clean monoclinic HfO2(-111) surface, surface Hf atom (bonded to 6 O, and to N of the adsorbate; 0.8 Å below the adsorbate-free surface's top heavy atom; one of 2 alike) beside intact adsorbed SiH2(NHtBu)2, θ = 0.76 nm⁻² by r2SCAN+rVV10 (remark: at best metastable, as a reacted form is lower) → shortest Hf–O bond 2.02 angstrom, maximum bond distance r_max(Hf–O) 2.36 angstrom, hafnium–nitrogen bond distance to the adsorbate 2.50 angstrom